A two-dimensional crystal of monoclinic Hf2SnSe6 (hafnium tin selenide) (C2/m, No. 12) (1 monolayer) was studied in rVV10, where its ionization potential (IP) equals 5.92 eV. Within DFT-r2SCAN, the (010) facet of orthorhombic K2BC3N3 (Fdd2, No. 43) (t_film = 6.6 Å) is found to have an ionization potential (IP) of 3.91 eV. Within HSE03, the (100) surface of BaSe2S (P-421m) (10.6 Å film) is found to have an ionization potential (IP) of 5.43 eV. A two-dimensional crystal of In2S2Se was studied in DFT (LDA), where its ionization potential (IP) equals 6.67 eV. Within DFT-r2SCAN, the (0001) surface of ilmenite-type ZnSnO3 (R-3) (4.7 Å film) is found to have an ionization potential (IP) of 6.85 eV. The (10-10) facet of trigonal CdZn2S3 (cadmium zinc sulfide) (P31m, No. 157) (t_film = 11.7 Å) was studied in DFT-PBEsol, where its ionization potential (IP) equals 5.98 eV. A sheet of In2SeS (P63mc) (2 layers) was studied in DFT (LDA), where its ionization potential (IP) equals 5.85 eV. A two-dimensional crystal of monoclinic InAlCl6 (indium aluminum chloride) (C2, No. 5) (2 ML) was studied in HSE06+D3, where its ionization potential (IP) equals 8.92 eV.